Calculated properties

compound & case & theory & remark & lower bound on log10 of the ratio of uptake rates, Ru(0001) to SiO2, at 150 °C & lower bound on log10 of the ratio of uptake rates, Ru(0001) to SiO2, at 350 °C & log10(uptake rate on Ru(0001) / uptake rate on SiO2) at 150 °C, upper limit & log10(uptake rate on Ru(0001) / uptake rate on SiO2) at 350 °C, upper limit \\
\hline
bare Ru(0001) versus amorphous SiO2 with 4.1 OH per nm² & initial uptake of RuO4 after the inhibitor 2,2,6,6-tetramethyl-3,5-heptanedione (enol) (100 Pa; a layer with a one-molecule gap in each cell wherever it stays), precursor at 10 Pa & transition-state theory on r²SCAN+rVV10 (no better than guessing on published processes) & this method missed its lab check on sticking probabilities; first steps on ideal surfaces, not a film's selectivity; one patch of a glass that a learned potential made; the limits are for a further step that takes 1 s or no time; the slab has a lower form; this approach missed its lab check on selectivity; uptake on Ru(0001) is rough; uptake on SiO2 is rough & 11.3 & 2.8 & 23.4 & 4.9 \\